| compound | symmetry | theory | shear modulus [GPa] | Young's modulus [GPa] |
|---|---|---|---|---|
| Li$_7$MgCu$_4$Ge$_3$Si | R3m | r2SCAN+rVV10 | 46 | 113 |